First-principles data

Compound  Symmetry  Case  Method  Result
Pt2Ag3  -  (110) film, about 9 Å thick ({210} on the underlying cubic axes)  DFT-PBEsol  density of states within about 0.2 eV of the Fermi level 0.590 states/eV per atom
Zr2Co2Sn  Cmmm  -  DFT-HSE06  density of states within about 0.2 eV of the Fermi level 0.555 states/eV per atom
Sb2CrS6  C2/m  freestanding sheet, 1 layer  DFT-r2SCAN  density of states within about 0.2 eV of the Fermi level 0.384 states/eV per atom; spin polarisation near the Fermi level -22.48 %; largest spin moment on one atom 2.742 μB
Nb2CrMn  Fm-3m  (110) facet, 4.3 Å film  DFT-r2SCAN  density of states within about 0.2 eV of the Fermi level 0.871 states/eV per atom; spin polarisation near the Fermi level -17.08 %; largest spin moment on one atom 3.069 μB
Y5Ag  P4/mmm  (110) surface, 10.0 Å film  HISS  density of states within about 0.2 eV of the Fermi level 1.406 states/eV per atom
TiCr3Te8  R-3m  sheet, 2 layers  TM  density of states within about 0.2 eV of the Fermi level 0.392 states/eV per atom; spin polarisation near the Fermi level 42.20 %; largest spin moment on one atom 2.809 μB
W2Al5  P4/mbm  (100) surface, 18.2 Å film  DFT-HSE06  density of states within about 0.2 eV of the Fermi level 0.348 states/eV per atom
HfZrW2C4  C2/m  (010) facet, 7.9 Å film  DFT-HSE06  density of states within about 0.2 eV of the Fermi level 0.304 states/eV per atom